First-principles data

We ran LAK on r2SCAN geometries on an H atom (neighbours Zn at 1.82 Å (which has 3 O), In at 1.90 Å (4 O); nearest O at 2.58 and 2.73 Å) at an O vacancy holding one H (charge +1; as H on metal; the missing O was bonded to 1 In, 1 Ga and 1 Zn; nearest metals Zn at 1.9 Å, In at 2.1 Å, Ga at 2.7 Å, Zn at 3.4 Å and Zn at 3.4 Å) in a-InGaZnO4 (low density, 5.53 g/cc) (remark: such values missed their lab check, which had only other elements; a learned potential made the glass; includes a lasting rearrangement of the glass) and found that its ²H quadrupolar coupling constant (C_Q) is 0.050 MHz and its ηQ is 0.25.

When an H atom (neighbours Ga at 1.60 Å (which has 3 O), In at 1.91 Å (4 O); nearest O at 2.46 and 2.57 Å) at an O vacancy holding two H (charge 0; as two H on metals; the missing O was bonded to 1 In, 2 Ga and 1 Zn; nearest metals Ga at 1.8 Å, Ga at 2.1 Å, In at 2.1 Å, Zn at 2.6 Å and Zn at 3.6 Å) in amorphous multicomponent oxide with In, Ga and Zn cations in a mole ratio of 1:2:1 is calculated with r2SCAN (remark: such values missed their lab check, which had only other elements; a learned potential made the glass), the ²H quadrupolar coupling constant (C_Q) is 0.075 MHz and the ηQ is 0.34.

We ran LAK on r2SCAN geometries on an H atom (neighbours Zn at 1.66 Å (which has 3 O), In at 1.82 Å (4 O); nearest O at 2.37 and 2.72 Å) at an O vacancy holding one H (charge -1; as H on metal; the missing O was bonded to 3 In and 1 Zn; nearest metals Ga at 1.6 Å, In at 1.7 Å, In at 2.4 Å, Zn at 3.0 Å and In at 3.6 Å) in amorphous multicomponent oxide with In, Ga and Zn cations in a mole ratio of 2:1:1 (remark: such values missed their lab check, which had only other elements; a learned potential made the glass; metals trap two of the electrons, and in HSE06 such forms are almost never as stable as charge +1) and found that its ²H quadrupolar coupling constant (C_Q) is 0.064 MHz and its ηQ is 0.45.

We ran r2SCAN on an H atom (of a hydroxyl; nearest O at 0.983 and 1.77 Å; its O has In at 2.10 Å (which has 4 O), In at 2.21 Å (6 O)) at interstitial H (charge -1; as a hydroxyl; nearest metals In at 2.6 Å, In at 2.8 Å, In at 2.8 Å, In at 2.9 Å and Ga at 3.0 Å) in amorphous indium gallium oxide with an atomic In:Ga ratio of 3:1 (remark: such values missed their lab check, which had only other elements; a learned potential made the glass; the structure isn't a minimum in HSE06; it may ionize in a larger cell; metals trap two of the electrons, and in HSE06 such forms are almost never as stable as charge +1; includes a lasting rearrangement of the glass) and found that its ²H quadrupolar coupling constant (C_Q) is 0.236 MHz and its ηQ is 0.06.

When an H atom (neighbours In at 1.89 Å (which has 5 O), In at 1.92 Å (5 O); nearest O at 2.62 and 2.69 Å) at interstitial H (charge -1; as H on metal; nearest metals In at 1.9 Å, In at 1.9 Å, Zn at 3.0 Å, Ga at 3.3 Å and In at 3.4 Å) in amorphous multicomponent oxide with In, Ga and Zn cations in a mole ratio of 2:2:1 is calculated with LAK on r2SCAN geometries (remark: such values missed their lab check, which had only other elements; a learned potential made the glass; usually not the lowest form at this charge), the ²H quadrupolar coupling constant (C_Q) is 0.062 MHz and the ηQ is 0.19.

We ran r2SCAN on an H atom (neighbours Ga at 1.69 Å (which has 4 O), In at 1.98 Å (5 O); nearest O at 2.54 and 2.57 Å) at an O vacancy holding one H (charge +1; as H on metal; the missing O was bonded to 1 In and 3 Ga; nearest metals Ga at 2.0 Å, In at 2.3 Å, Ga at 2.4 Å, Ga at 2.9 Å and In at 3.6 Å) in amorphous indium gallium oxide with an atomic In:Ga ratio of 1:5 (remark: such values missed their lab check, which had only other elements; a learned potential made the glass) and found that its ²H quadrupolar coupling constant (C_Q) is 0.078 MHz and its ηQ is 0.03.

We ran LAK on r2SCAN geometries on an H atom (neighbours Zn at 1.82 Å (which has 3 O), Zn at 1.82 Å (3 O), In at 2.13 Å (4 O); nearest O at 2.67 and 2.81 Å) at an O vacancy holding one H (charge +1; as H on metal; the missing O was bonded to 2 In and 2 Zn; nearest metals Zn at 1.8 Å, Zn at 1.9 Å, In at 2.0 Å, In at 2.6 Å and In at 3.7 Å) in amorphous multicomponent oxide with In, Ga and Zn cations in a mole ratio of 4:2:3 (remark: such values missed their lab check, which had only other elements; a learned potential made the glass) and found that its ²H quadrupolar coupling constant (C_Q) is -0.035 MHz and its ηQ is 0.30.

We ran HSE06 on r2SCAN geometries on an H atom (neighbours Zn at 1.65 Å (which has 3 O), Zn at 1.80 Å (3 O); nearest O at 2.51 and 2.60 Å) at interstitial H (charge -1; as H on metal; nearest metals Zn at 1.6 Å, Zn at 1.8 Å, Zn at 2.6 Å, Ga at 2.9 Å and Zn at 3.2 Å) in amorphous gallium zinc oxide with an atomic Ga:Zn ratio of 1:5 (remark: such values missed their lab check, which had only other elements; a learned potential made the glass; usually not the lowest form at this charge) and found that its ²H quadrupolar coupling constant (C_Q) is 0.078 MHz and its ηQ is 0.09.

We ran r2SCAN on an H atom (neighbours In at 1.86 Å (which has 5 O), Zn at 1.87 Å (4 O); nearest O at 2.33 and 2.53 Å) at interstitial H (charge -1; as H on metal; nearest metals In at 1.9 Å, Zn at 1.9 Å, Zn at 2.4 Å, In at 2.5 Å and Ga at 3.2 Å) in amorphous multicomponent oxide with In, Ga and Zn cations in a mole ratio of 5:1:6 (remark: such values missed their lab check, which had only other elements; a learned potential made the glass; usually not the lowest form at this charge) and found that its ²H quadrupolar coupling constant (C_Q) is 0.051 MHz and its ηQ is 0.20.

We ran r2SCAN on an H atom (neighbours Zn at 1.67 Å (which has 3 O), In at 1.91 Å (5 O); nearest O at 2.54 and 2.81 Å) at interstitial H (charge -1; as H on metal; nearest metals Zn at 1.7 Å, In at 1.9 Å, Zn at 2.8 Å, Zn at 2.9 Å and Zn at 3.2 Å) in amorphous multicomponent oxide with In, Ga and Zn cations in a mole ratio of 1:3:6 (remark: such values missed their lab check, which had only other elements; a learned potential made the glass; usually not the lowest form at this charge) and found that its ²H quadrupolar coupling constant (C_Q) is 0.065 MHz and its ηQ is 0.22.